Simulation summary

With MS2, we obtain for B₂BaRh₂ (#139) a density of states N(E) averaged over approximately E_F ± 0.2 eV of 0.233 states/eV per atom.
With PBE+D3(BJ), we obtain for Nb3Br8 (R-3m) (-1% biaxial strain in the (0001) plane) an energy relative to the unstrained structure of 2.176 meV/atom and a half-trace of the in-plane stress tensor (compression negative) of -1.300 GPa.
With DFT-PBE, we obtain for Cu₃Rh (#166) (constrained to the Ru₃Rh lattice) a density of states N(E) averaged over approximately E_F ± 0.2 eV of 0.759 states/eV per atom, an average v_F of 3.976 10⁵ m/s, a direction-averaged Drude plasma frequency of 6.234 eV, a basal-plane Drude plasma energy ħω_p of 6.524 eV, an intraband plasma frequency ω_p (E ∥ c) of 5.611 eV and a direction-averaged ρλ of 8.208 10⁻¹⁶ Ω m².
Calculations on a sheet of InSb3Se2Te4 with DFT (LDA) (remark: doubtful) yield a conduction band minimum below the vacuum level of 4.77 eV.